Calculated properties

According to HSE06 hybrid DFT, a magnesium dopant on an aluminum site (MgAl) in γ-titanium monoaluminide (P4/mmm, no. 123) (Mg doping level: 6.25%) has a near-Fermi-level density of states (DOS, window half-width ≈ 0.4 eV) of 0.622 states/eV per atom.
At the r2SCAN meta-GGA level, hexagonal MoHfN₂ (P-6m2, no. 187) shows an E_form of -1.08 eV atom⁻¹.
At the DFT (PBEsol) level, the (100) orthorhombic ZnAuNi₂ surface (Pmmn, no. 59) (10.6 Å thick film) shows a near-Fermi-level density of states (DOS, window half-width ≈ 0.2 eV) of 1.060 states/eV per atom.
According to HSE06 hybrid DFT, a gold dopant on a silver site (AuAg) (next to 3 Ga and 6 Sc) in trigonal GaAgSc (P31m, no. 157) (sublattice concentration 1/9) has a near-Fermi-level density of states (DOS, window half-width ≈ 0.4 eV) of 0.308 states/eV per atom.
At the DFT (PBEsol) level, ScAuAg (P4/mmm) shows a lowest zone-center optical phonon frequency (negative if imaginary) of 73.54 cm⁻¹.
At the DFT (PBEsol) level, the (001) tetragonal Co₂Rh surface (P4/nmm, no. 129) (10.4 Å thick film) shows a mean NN distance of 2.470 Å, a height difference between the highest and lowest nuclei in the film of 8.379 Å and a shortest interatomic distance d_min of 2.414 Å.
According to DFT (PBEsol), hexagonal HgMgI₂ (P6₃/mmc, no. 194) has a calculated max. energy gap near E_F of 2.745 eV and a calculated electronic gap between occupied and empty levels of 2.745 eV.
At the r2SCAN meta-GGA level, cubic AlNaFr₂Cl₆ (Fm-3m, no. 225) shows a lattice parameter a of 10.40 Å.
At the r2SCAN+SOC level, SrPt2InSb (P21/m) shows a near-Fermi-level density of states (DOS, window half-width ≈ 0.2 eV) of 0.497 states/eV per atom.
According to HSE06 hybrid DFT, the (001) orthorhombic Ga₂PtZr surface (Pnma, no. 62) (19.7 Å thick film) (remark: doubtful: it includes the strain energy of another functional's geometry) has a surface energy σ of 2.01 J/m2.
According to HSE06+D3(BJ), an oxygen dopant on a fluorine site (OF) (site 4 of 6) in triclinic AgTa₂F₁₂ (P-1, no. 2) (sublattice concentration 1/24) (remark: doubtful: it includes the strain energy of another functional's geometry) has an energy of substitution of 2.74 eV.
According to r2SCAN meta-GGA, the (110) tetragonal PbCa₄Te₅ surface (I4/mmm, no. 139) (9.5 Å thick film) has an ionisation energy of 4.61 eV.
According to MACE-MPA-0 (machine-learned potential), the (111) L12 Cu₃Ag surface (6.4 Å thick film) has a surface energy σ of 0.98 J/m2.
According to DFT-LDA, a cadmium dopant on an aluminum site (CdAl) (site 6 of 7) in monoclinic Al₇P₅As₂ (Cm, no. 8) (sublattice concentration 1/21) (remark: doubtful: it includes the strain energy of another functional's geometry) has an energy of substitution of 2.06 eV.
At the HISS level, the (100) orthorhombic InY₃S surface (Cmcm, no. 63) (5.8 Å thick film) shows a near-Fermi-level density of states (DOS, window half-width ≈ 0.2 eV) of 0.667 states/eV per atom.
At the DFT-LDA level, a (001) slab of Al₅Ni₂ (~10 Å thick, outermost Al replaced by Ti) shows an electron work function of 3.71 eV.
According to r2SCAN meta-GGA, Au substituting for Si in Ir2Si (Pnma) (1 in 8) has an energy of substitution of 3.91 eV.
According to HSE06 hybrid DFT, monoclinic Ba₇Sb₄O (C2/m, no. 12) has a calculated bandgap energy of 1.59 eV.
At the r2SCAN meta-GGA level, the (001) surface of Y4CTe2 (C2/m) (14.6 Å film) shows a mean NN distance of 2.631 Å, a height difference between the highest and lowest nuclei in the film of 12.16 Å and a shortest interatomic distance d_min of 2.327 Å.
According to Stillinger-Weber (force field), Cd3Zn2S3Te2 (Cm) has a lowest zone-center optical phonon frequency (negative if imaginary) of 70.68 cm⁻¹.
At the PBEsol+DMFT level, the (10-10) hexagonal GaNi₂La surface (P6₃/mmc, no. 194) (7.2 Å thick film) shows a largest long-lived d-shell local moment in the paramagnetic state of 0.074 μ_B, a maximum instantaneous local moment of a d shell of 1.003 μ_B and a quasiparticle mass enhancement factor m*/m_b of 1.221.
At the DFT (PBEsol) level, a zinc dopant on an indium site (ZnIn) (site 1 of 2) in trigonal Al₄In₂N₅As (P3m1, no. 156) (sublattice concentration 1/6) shows a calculated electronic gap between occupied and empty levels of 0.000 eV.
At the DFT-LDA level, the (100) monoclinic Ag₈Pd₃ surface (C2/m, no. 12) (8.6 Å thick film) shows an electron work function of 4.80 eV.
At the HSE06+D3(BJ) level, a neutral chlorine vacancy (VCl) (next to 2 Li and 1 Tl) in monoclinic TlLiCl₄ (C2/m, no. 12) (periodic cell with 36 atoms) (remark: doubtful) shows a calculated max. energy gap near E_F of 1.297 eV, a calculated electronic gap between occupied and empty levels of 0.642 eV, a net spin magnetic moment per cell of 1 μ_B and a highest spin moment of any atom of 0.291 μ_B.
At the DFT (PBEsol) level, a neutral oxygen vacancy (VO) (site 2 of 4) in orthorhombic TiHf₂SiO₈ (Cmm2, no. 35) (periodic cell with 24 atoms) shows a calculated max. energy gap near E_F of 2.402 eV and a calculated electronic gap between occupied and empty levels of 0.103 eV.
According to DFT-LDA, a nitrogen dopant on an arsenic site (NAs) (next to 4 In) in rhombohedral Ga₂In₃As₂Sb₃ (R3m, no. 160) (sublattice concentration 1/8) (remark: doubtful: it includes the strain energy of another functional's geometry) has an energy of substitution of 1.25 eV.
At the DFT (PBEsol) level, orthorhombic PdTiP (Pnma, no. 62) (remark: without LO-TO splitting) shows an ω_max(Γ) of 392 cm⁻¹.
According to BEEF-vdW, trigonal InBSb₂ (P3m1, no. 156) has an E_form of 0.46 eV atom⁻¹.
According to DFT (PBEsol), Ba4Ca4Zn3Cd (Cm) has an average volume per atom of 37.3 Å^3/atom.
At the r2SCAN meta-GGA level, the (010) orthorhombic Mo₄WNb surface (Cmm2, no. 35) (4.5 Å thick film) shows a mean NN distance of 2.549 Å, a height difference between the highest and lowest nuclei in the film of 2.455 Å and a shortest interatomic distance d_min of 2.473 Å.
At the r2SCAN+D3(BJ) level, monoclinic ZnNaKSe₂ (C2/c, no. 15) shows a hole effective mass (harmonic mean over directions) of 0.852 m_e.
At the HSE06 hybrid DFT level, the (11-20) surface of ScAuGa (P63/mmc) (6.6 Å film) (remark: doubtful: it includes the strain energy of another functional's geometry) shows a surface energy σ of 1.59 J/m2.